With PET-OMAD-S (machine-learned potential), we obtain for HfRuIrGa in F-43m (remark: without LO-TO splitting) a highest-frequency Γ mode without LO–TO splitting of 202 1/cm. With DFT (PBEsol), we obtain for Mg3TaN3 in Cmcm (biaxial ε∥ = +1%, (100) plane) a strain energy of 0.962 meV per atom and an average of the two in-plane principal stresses (tension taken as positive) of 1.174 GPa. With MN15-L, we obtain for Mn3Si in Fm-3m (-2.4% uniaxial strain along [001]) a total magnetic moment per atom of 2.10 μ_B/atom. With r2SCAN meta-GGA, we obtain for SrGaAlS4 in P4/nbm a ρ_calc of 3.115 g cm⁻³, an average nearest-neighbor distance of 2.390 Å, an a of 7.485 Å, a c-axis length of 5.947 Å and a ⟨d⟩ from the S site to its 2 NNs of 2.276 Å. With MACE-MPA-0 (machine-learned potential), we obtain for Na2AgAsSe4 in I-4 a lowest ω_opt(Γ) (< 0 if imaginary) of 19.49 1/cm. With HSE06 hybrid DFT, we obtain for Mg3Zn3S2Te3Se in Cm a computed minimum direct band gap of 2.447 eV. With DFT (PBEsol), we obtain for AlFeO3 in Amm2 (remark: not the ground state) a ρ_calc of 4.305 g cm⁻³, an average nearest-neighbor distance of 1.838 Å, an a of 2.894 Å, a lattice parameter b of 3.651 Å, a c-axis length of 9.550 Å and a ⟨d⟩ from the Al site to its 6 NNs of 1.919 Å. With DFT-LDA, we obtain for Mg3HgS4 in P-43m (remark: doubtful) a hole conductivity effective mass (directional harmonic mean) of 0.520 mₑ. Calculations on Al2CN2O2 in P63/mmc with DFT (PBEsol) yield an effective mass of electrons of 1.65 mₑ. With r2SCAN meta-GGA, we obtain for Zr2Mg3Ge in Pmm2 a lowest ω_opt(Γ) (< 0 if imaginary) of 16.52 1/cm. With r2SCAN meta-GGA, we obtain for In4Al3As2Sb5 in R3m (under uniaxial strain of +3% in the [0001] direction) an a of 4.398 Å, a c-axis length of 78.39 Å, a ρ_calc of 4.928 g cm⁻³, an average nearest-neighbor distance of 2.689 Å, a minimum first-shell distance around As of 2.508 Å and a largest As–ligand distance in the first coordination shell of 2.694 Å. With MS0, we obtain for PdSn2 in Fm-3m (+3% [001] uniaxial strain, lateral dimensions fixed) a density of states N(E) averaged over approximately EF ± 0.2 eV of 0.362 states/eV per atom, a mean Fermi speed of 9.785 10⁵ m/s, a strain energy of 8.141 meV per atom and a tension-positive uniaxial stress of 3.686 GPa. Calculations on Y2InO in R-3m with AM05 yield a density of states N(E) averaged over approximately EF ± 0.2 eV of 0.367 states/eV per atom and a mean Fermi speed of 4.875 10⁵ m/s. Calculations on AgHg2InSe4 in I-42m with rev-vdW-DF2 yield an atomic volume of 29.7 Å^3/atom. Calculations on Sn3Se4Te2 in P3m1 with r2SCAN+rVV10 (remark: doubtful: it includes the strain energy of another functional's geometry) yield an E_form of -0.31 eV per atom. Calculations on WHfNbO6 in P1 (in the unit cell of WHfTiO6) with DFT (PBEsol) yield a density of states N(E) averaged over approximately EF ± 0.2 eV of 0.527 states/eV per atom. With HSE06 hybrid DFT, we obtain for CaAuSi3 in I4mm (in the unit cell of CaCuSi3) a density of states N(E) averaged over approximately EF ± 0.2 eV of 0.191 states/eV per atom. With DFT (PBEsol), we obtain for RhNi2Sn in P4/mmm an atomic volume of 13.3 Å^3/atom. Calculations on MgPd3Pt2 in P-3m1 with DFT (PBEsol) yield an E_form of -0.27 eV per atom. With DFT (PBEsol), we obtain for PdAl2 in Fm-3m ([110]–[001] shear strain: +4.5%) a computed Eg of 0.00 eV. With DFT (PBEsol), we obtain for CaIrGaAl in R3m an E_form of -0.58 eV per atom. Calculations on Li2TeBr6 in P-31m with rVV10 yield a bulk elastic modulus of 18 GPa. With HSE06 hybrid DFT, we obtain for Mn4Pd4Ge in I4/mmm (remark: not the ground state) a density of states N(E) averaged over approximately EF ± 0.2 eV of 0.318 states/eV per atom, a spin polarisation near the Fermi level of -19.60 % and a maximum local spin moment of 4.425 μB. Calculations on SnPbAuI7 in P1 with vdW-DF-cx (remark: doubtful: it includes the strain energy of another functional's geometry) yield an E_form of -0.66 eV per atom.